Computed values

When an In atom (bonded to 6 O at 2.12 to 2.30 Å) in amorphous 1:2:1 indium-gallium-zinc oxide (defect-free, quenched sample 6) is calculated with DFT-r2SCAN (remark: such values missed their lab check, which had only other elements; a learned potential made the glass; the sign means little, as η is near 1), the ¹¹⁵In quadrupole coupling C_Q (eQV_zz/h) is 185 MHz and the EFG tensor asymmetry is 0.95.
When an In atom (with a share of the trapped electrons; neighbours O at 2.13, 2.20, 2.21, 2.25 and 2.33 Å; nearest metal In at 3.02 Å; 2.36 Å from the defect) at an O vacancy holding one H (charge -1; as H on metal; the missing O was bonded to 4 In; nearest metals In at 1.7 Å, In at 2.3 Å, In at 2.4 Å, In at 2.7 Å and In at 3.2 Å) in a-InGaO (In:Ga = 3:1) is calculated with HSE06 on r2SCAN geometries (remark: such values missed their lab check, which had only other elements; a learned potential made the glass; it may ionize in a larger cell; metals trap two of the electrons, and in HSE06 such forms are almost never as stable as charge +1), the ¹¹⁵In quadrupole coupling C_Q (eQV_zz/h) is 134 MHz and the EFG tensor asymmetry is 0.61.
We ran DFT-r2SCAN on an In atom (neighbours O at 2.14, 2.15, 2.15, 2.32 and 2.55 Å; H at 1.74 Å; nearest metal Ga at 3.24 Å; 1.74 Å from the defect) at interstitial H (charge -1; as H on metal; nearest metals In at 1.7 Å, In at 2.7 Å, In at 2.9 Å, In at 3.3 Å and In at 3.4 Å) in amorphous In-Ga oxide (In:Ga = 2:1) (remark: such values missed their lab check, which had only other elements; a learned potential made the glass; usually not the lowest form at this charge; includes a lasting rearrangement of the glass) and found that its ¹¹⁵In quadrupole coupling C_Q (eQV_zz/h) is -388 MHz and its EFG tensor asymmetry is 0.53.
When an In atom (bonded to 6 O; 3.78 Å from the defect) at an O vacancy holding one H (charge -1; as H on metal; the missing O was bonded to 2 In, 1 Ga and 1 Zn; nearest metals Ga at 1.6 Å, In at 2.1 Å, In at 2.2 Å, Zn at 2.9 Å and Zn at 3.0 Å) in amorphous 3:2:1 indium-gallium-zinc oxide is calculated with DFT-r2SCAN (remark: such values missed their lab check, which had only other elements; a learned potential made the glass; it may ionize in a larger cell; metals trap two of the electrons, and in HSE06 such forms are almost never as stable as charge +1; the sign means little, as η is near 1), the ¹¹⁵In quadrupole coupling C_Q (eQV_zz/h) is 199 MHz and the EFG tensor asymmetry is 0.95.